First-principles data

At the DFT-LDA level, a neutral C vacancy in Ti2CN (R-3m) (32-atom cell) shows a DOS within ~0.4 eV of E$_{F}$ of 0.328 states/eV per atom.